[BLYP] orthorhombic In2 Sb4 Sn1 Zn1 in Amm2 (remark: doubtful: it includes the strain energy of another functional's geometry): ΔE relative to the I-42m configuration = 8.548 meV atom⁻¹
[BEEF-vdW] AgNaIn2Te4 in Amm2: ΔE relative to the I-42m configuration = 3.677 meV atom⁻¹
[GAM] monoclinic Ca1 Cu2 Ge1 Te4 in C2 (remark: doubtful: it includes the strain energy of another functional's geometry): ΔE relative to the I-42m configuration = 35.20 meV atom⁻¹
[PBE0] orthorhombic Ag1 Hg2 In1 Se4 in Ama2 (remark: doubtful: it includes the strain energy of another functional's geometry): ΔE relative to the I-42m configuration = 11.24 meV atom⁻¹
[DFT-LDA] monoclinic As1 Cd4 I1 Se2 in C2 (remark: doubtful: it includes the strain energy of another functional's geometry): ΔE relative to the I-42m configuration = -3.367 meV atom⁻¹
[r2SCAN meta-GGA] Cs4SrCaMg2Bi4 in P1: ΔE relative to the I-42m configuration = 2.514 meV atom⁻¹
[PET-MAD-S 1.6 (machine-learned potential)] monoclinic Li2 Mg1 S4 Si1 in C2: ΔE relative to the I-42m configuration = -8.955 meV atom⁻¹
[HSE06 hybrid DFT] orthorhombic Ag1 Ga1 S4 Zn2 in Aem2: ΔE relative to the I-42m configuration = 23.08 meV atom⁻¹
[CAM-B3LYP] orthorhombic Bi4 Hf1 Pt4 Zr2 in Ama2 (remark: doubtful: it includes the strain energy of another functional's geometry): ΔE relative to the I-42m configuration = 3.379 meV atom⁻¹
[r2SCAN meta-GGA] monoclinic ordered Mg₀.₂₅Cd₀.₇₅Te in Pc: ΔE relative to the I-42m configuration = -0.115 meV atom⁻¹
[HSE06 hybrid DFT] LiHg2TlTe4 in C2 (remark: doubtful: it includes the strain energy of another functional's geometry): ΔE relative to the I-42m configuration = 1.600 meV atom⁻¹
[HSE06 hybrid DFT] orthorhombic ordered InAs₀.₂₅Sb₀.₇₅ in Pmm2 (remark: doubtful: it includes the strain energy of another functional's geometry): ΔE relative to the I-42m configuration = 2.695 meV atom⁻¹